r²SCAN+rVV10//rev-vdW-DF2 predicts that the reaction 19 CoSi2(s) + Co(acac)3(g) → 20 CoSi(s) + 3 SiO2(s) + 15 SiC(s) + 21/2 H2(g) (acac: acetylacetonate) (remark: this method missed its lab check, putting depositions too far uphill) has an electronic reaction energy of -18.77 eV, a reaction free energy with each gas at 1 bar (200 °C) of -24.70 eV, a reaction free energy with each gas at 1 bar (300 °C) of -25.47 eV and a reaction free energy with each gas at 1 bar (400 °C) of -26.23 eV.
rev-vdW-DF2 gives the reaction MoF6(g) + 7 SiHCl3(g) → MoSi2(s) + 7/2 SiCl4(g) + 3/2 SiF4(g) + 7 HCl(g) (remark: this method missed its lab check, putting depositions too far uphill) an electronic reaction energy of -2.22 eV, a reaction free energy with each gas at 1 bar (200 °C) of -4.34 eV, a reaction free energy with each gas at 1 bar (300 °C) of -4.76 eV and a reaction free energy with each gas at 1 bar (400 °C) of -5.18 eV.
rev-vdW-DF2 predicts that the reaction CoCp(CO)2(g) + AlI3(g) + 5/2 H2(g) → CoAl(s) + CH3CHCH2(g) + C2H4(g) + 2 CO(g) + 3/2 I2(g) (remark: this method missed its lab check, putting depositions too far uphill) has an electronic reaction energy of 2.47 eV, a reaction free energy with each gas at 1 bar (200 °C) of 1.82 eV, a reaction free energy with each gas at 1 bar (300 °C) of 1.62 eV and a reaction free energy with each gas at 1 bar (400 °C) of 1.44 eV.
RPBE//rev-vdW-DF2 gives the reaction 3 Rh(acac)(CO)2(g) + 8 SiH2I2(g) → Rh3Si4(s) + 4 SiI4(g) + 3 CH3CCH(g) + 3 CH2CO(g) + 6 CO(g) + 13/2 H2(g) + 3 H2O(g) (acac: acetylacetonate) (remark: this method missed its lab check, putting depositions too far uphill) an electronic reaction energy of 7.56 eV, a reaction free energy with each gas at 1 bar (200 °C) of -2.64 eV, a reaction free energy with each gas at 1 bar (300 °C) of -4.56 eV and a reaction free energy with each gas at 1 bar (400 °C) of -6.47 eV.
r²SCAN+rVV10//rev-vdW-DF2 predicts that the reaction RuH2(PF3)4(g) + SiH3CH3(g) → RuSi(s) + 4 PF3(g) + 2 H2(g) + CH4(g) (remark: this method missed its lab check, putting depositions too far uphill) has an electronic reaction energy of 1.43 eV, a reaction free energy with each gas at 1 bar (200 °C) of -2.17 eV, a reaction free energy with each gas at 1 bar (300 °C) of -2.86 eV and a reaction free energy with each gas at 1 bar (400 °C) of -3.53 eV.
RPBE//rev-vdW-DF2 predicts that the reaction 55 TiAl(s) + Ti(N(CH3)2)3Cp(g) → 55/2 TiAl2(s) + 3 Ti2N(s) + 23/2 TiH2(s) + 11 TiC(s) (remark: this method missed its lab check, putting depositions too far uphill) has an electronic reaction energy of -28.19 eV, a reaction free energy with each gas at 1 bar (200 °C) of -26.66 eV, a reaction free energy with each gas at 1 bar (300 °C) of -25.93 eV and a reaction free energy with each gas at 1 bar (400 °C) of -25.24 eV.
optB88-vdW//rev-vdW-DF2 predicts that the reaction Ru(Me-amd)2(CO)2(g) + 8 O3(g) → Ru(s) + 4 CO2(g) + 4 HCN(g) + 2 CO(g) + 7 H2(g) + 8 O2(g) (Me-amd: N,N'-dimethylacetamidinate) (remark: this method missed its lab check, putting depositions too far uphill) has an electronic reaction energy of -17.53 eV, a reaction free energy with each gas at 1 bar (200 °C) of -29.66 eV, a reaction free energy with each gas at 1 bar (300 °C) of -31.84 eV and a reaction free energy with each gas at 1 bar (400 °C) of -34.00 eV.
r²SCAN+rVV10//rev-vdW-DF2 predicts that the reaction WBr5(g) → W(s) + 5/2 Br2(g) (remark: this method missed its lab check, putting depositions too far uphill) has an electronic reaction energy of 3.61 eV, a reaction free energy with each gas at 1 bar (200 °C) of 2.70 eV, a reaction free energy with each gas at 1 bar (300 °C) of 2.53 eV and a reaction free energy with each gas at 1 bar (400 °C) of 2.36 eV.